DFT results

At the transition-state theory on rev-vdW-DF2//r2SCAN+rVV10 level, the etch step (*Si)GeH(OH)2 + HF(g) → *SiH + GeHF(OH)2(g) (HF breaking the last Ge-Si back bond) on Si(111), with one H on each top Si atom (1.15 nm² cell) (remark: r2SCAN+rVV10 missed its lab check on barriers) shows a common logarithm of the reaction frequency per free site in s⁻¹ at 25 °C, gas supplied at 1 Torr of -18.7, a common logarithm of the reaction frequency per free site in s⁻¹ at 250 °C, gas supplied at 1 Torr of -9.7, a common logarithm of the reaction frequency per free site in s⁻¹ at 600 °C, gas supplied at 1 Torr of -4.7, a log10(k/s⁻¹) from the adsorbed state at 25 °C of -16.0, a log10(k/s⁻¹) from the adsorbed state at 250 °C of -3.7 and a log10(k/s⁻¹) from the adsorbed state at 600 °C of 2.9.
At the transition-state theory on r2SCAN+rVV10 level, the reaction H2(g) + Cl* → H* + HCl(g) (exchange with a surface group; the two bonds swap partners) at a surface Si atom on Cl-covered Si0.5Ge0.5(001)-2×1, strained to the lattice of Si (−2.0%) (2.36 nm² cell) (remark: not checked against measurements; one random arrangement of the alloy) shows a log10 of the number of barrier crossings per second per free site from the gas at 1 Torr, 400 °C of -10.4, a log10 of the number of barrier crossings per second per free site from the gas at 1 Torr, 600 °C of -7.0, a log10 of the number of barrier crossings per second per free site from the gas at 1 Torr, 800 °C of -4.9 and a log10 of the number of barrier crossings per second per free site from the gas at 1 Torr, 1000 °C of -3.4.